Computed values

When a (110)-oriented Y3ScAl4 surface in P4/mmm, no. 123 (12.4 Å film) is calculated with DFT (r2SCAN), the mean NN distance is 3.026 Å, the separation of the film's two opposite outermost atomic planes is 10.39 Å and the shortest interatomic contact is 2.877 Å. When a (11-20)-oriented CaPdSeO6 surface in P312, no. 149 (7.5 Å film) is calculated with hybrid DFT (HSE06), the mean NN distance is 1.823 Å, the separation of the film's two opposite outermost atomic planes is 6.965 Å and the shortest interatomic contact is 1.639 Å.